First-principles data

Formula	Space group	System	Theory	Remark	Result
W2Mo2Se3Te5	Cm, monoclinic	under 4 GPa pressure	HSE06	-	calculated minimum direct energy gap 1.353 eV
GaN4	C2/m, monoclinic	-	r2SCAN	-	mean distance between the gallium site and the 6 closest atoms 2.068 Å
Ti2ZrMoTe8	P2/m, monoclinic	-	HSEsol	-	magnetic moment per atom 0.21 Bohr magnetons per atom
Li2SrSnSe4	I-42m, tetragonal	-	evGW@r2SCAN	-	calculated bandgap energy 3.63 eV
LaSc3As4	Cmmm, orthorhombic	using the LaY3As4 cell parameters	r2SCAN	-	nearest-neighbor distance averaged over all atoms 2.907 Å; mean distance between the scandium site and the 6 closest atoms 2.927 Å
MnFe3Co3Pt	P4mm	-	LDA	not the ground state; doubtful	stiffness matrix element C13 167.1 GPa; stiffness matrix element C33 368.9 GPa; stiffness matrix element C44 212.9 GPa; highest spin moment of any atom 2.346 μ_B; MAE per atom (> 0 for easy axis) 0.257 meV atom⁻¹; K_MCA (> 0 for an easy axis) 3.877 MJ/m³
PbSbSe2I	C2/m, monoclinic	under 1.5 GPa pressure	HSE06	-	longest center-to-vertex distance in the I coordination polyhedron 3.158 Å; relative volume change -5.255 %
Ca4AgGeN2	Amm2, orthorhombic	-	r2SCAN	-	calculated bandgap energy 0.00 eV
MgHf4N5	Immm	-	r2SCAN+SOC	-	density of states within about 0.2 eV of the Fermi energy 0.209 states/eV per atom
MgCd3Ta2Pd18	I4mm	-	HSE12s	-	density of states within about 0.4 eV of the Fermi energy 0.383 states/eV per atom
C5H5Cl3Hf	P21/m, monoclinic	under 1.5 GPa pressure	LDA	-	conduction-band effective mass 2.17 mₑ
RbMg4Sb3	P4/mmm, tetragonal	-	HSE06	-	volume 31.4 Å3/atom
CaBiO3	R-3, rhombohedral	-	r2SCAN+D3(BJ)	-	calculated minimum direct energy gap 1.423 eV
GeNiSi	Pnma, orthorhombic	-	PBEsol	-	calculated bandgap energy 0.00 eV
NaSeO4	P-1, triclinic	-	HSE06	-	volume 14.6 Å3/atom
Cd6SSeTe4	Cm, monoclinic	-	HSE06	-	calculated bandgap energy 1.61 eV
VW8	I4/mmm, tetragonal	-	PBEsol	-	E_form -0.04 eV atom⁻¹
Sr2NiCuAs2	P-6m2, hexagonal	-	LDA	-	density of states within about 0.2 eV of the Fermi energy 0.456 states/eV per atom
CoPtFe6	P-6m2, hexagonal	-	LAK	not the ground state	magnetic moment per atom 2.44 Bohr magnetons per atom
Ta2CoCu	I4/mmm, tetragonal	-	r2SCAN	-	bulk modulus B0 208 GPa
SnPtS4	P-4m2, tetragonal	-	PBEsol	-	volume 21.6 Å3/atom
Hf3SnS7Se	P3m1, trigonal	-	r2SCAN+D3(BJ)	-	bulk modulus B0 38 GPa
AlB2-type ZrB2	P6/mmm	-2% uniaxial strain along [0001]	r2SCAN	-	calculated bandgap energy 0.00 eV
Rb4WO5	I4, tetragonal	-	HSE06	-	E_form -1.87 eV atom⁻¹